Calculated properties

single O vacancy in the near-interface region of an amorphous SiO₂/(2̄01)-oriented β-Ga₂O₃ structure, 3.0 Å into the β-Ga₂O₃ layer from interface 2, site with 4 gallium neighbours by TASK (remark: one site in one model; a metastable level in HSE06; includes a wider rearrangement of the stack; not converged with the cell's size; the same calculation in HSE06 missed its lab check) -> (+2/+1) defect level above EV of β-Ga₂O₃ 4.18 eV